* Pb3Ge2Te5 (R-3m), +2% biaxial strain in the (10-10) plane, other dimensions held: DFT-PBEsol mh* (harmonic average over directions) 0.114 m₀, strain energy per atom 8.276 meV per atom, average in-plane stress (σxx + σyy)/2 (tensile > 0) 2.175 GPa
* Sn3GeO4 (C2/m), ε_[001] = -1.5%, uniaxial: rev-vdW-DF2 (remark: doubtful: the gap is so narrow that the bands may be inverted) mh* (harmonic average over directions) 1.447 m₀
* Cd4S3Se (Pm): PBE+D3 mh* (harmonic average over directions) 0.301 m₀
* LuGaO3 (C2/m): WC (remark: doubtful) mh* (harmonic average over directions) 1.216 m₀
* GeSc2S4 (I-4m2): DFT-PBEsol (remark: doubtful: the gap is so narrow that the bands may be inverted) mh* (harmonic average over directions) 0.192 m₀
* LiSbF2Br2 (P4mm): PBE+D3(BJ) (remark: doubtful) mh* (harmonic average over directions) 0.989 m₀
* HfGeSi2O8 (P3m1): AM05 mh* (harmonic average over directions) 1.905 m₀
* HfZrTi2O8 (P2), ε_[010] = +1.5%, uniaxial: DFT-PBEsol mh* (harmonic average over directions) 1.553 m₀, strain energy per atom 0.963 meV per atom, longitudinal stress in uniaxial tension (+) or compression (−) 2.070 GPa
* cadmium indium selenide (P-42m): DFT-r2SCAN (remark: doubtful) mh* (harmonic average over directions) 0.418 m₀
* CuInHfTiO6 (R3): DFT-r2SCAN (remark: doubtful) mh* (harmonic average over directions) 4.096 m₀
* PbZnSe2 (P3m1): r2SCAN+rVV10 mh* (harmonic average over directions) 0.461 m₀
* WMo3S8 (P-6m2): DFT (LDA) mh* (harmonic average over directions) 0.779 m₀
* SnPbZr2O6 (P4/mmm): DFT-PBE (remark: doubtful) mh* (harmonic average over directions) 0.460 m₀
* Mg2SnSiO6 (R3): DFT-PBE (remark: doubtful) mh* (harmonic average over directions) 2.093 m₀
* BGaAlP3 (Imm2): DFT-PBE mh* (harmonic average over directions) 0.285 m₀
* cubic perovskite BTO: AM05 (remark: doubtful) mh* (harmonic average over directions) 1.095 m₀